ZrMoN2 (P-6m2), (11-20) face, film thickness 3.7 Å by DFT-PBE => D(E) averaged from about 0.2 eV below to about 0.2 eV above E_F 0.653 states/eV per atom